## oxygen vacancy near the GeO$_2$/Ge(001) interface, 1.9 Å into the amorphous GeO2 from interface 1, total charge 0, reaction: Ge-Ge + H2O → Ge-OH + H-Ge
r2SCAN + transition-state theory with a kT/h prefactor results
remark: one path at one site in one model; may include a change elsewhere in the stack; the products have a lower arrangement; not checked against measurements
log10 of the ZPE-corrected reverse rate constant in s⁻¹ at 125 °C: -0.1
log10 of the ZPE-corrected reverse rate constant in s⁻¹ at 400 °C: 5.4

## an O vacancy near the interface of amorphous SiO2 on monolayer MoS2, 4.5 Å into the amorphous SiO2 from interface 1, total charge 0, reaction: Si-Si + a free H atom → Si• + H-Si, or a bridge of H
HISS + transition-state theory with a kT/h prefactor results
remark: one path at one site in one model; may include a change elsewhere in the stack; not checked against measurements
log10 of the ZPE-corrected reverse rate constant in s⁻¹ at 125 °C: 4.6
log10 of the ZPE-corrected reverse rate constant in s⁻¹ at 400 °C: 8.2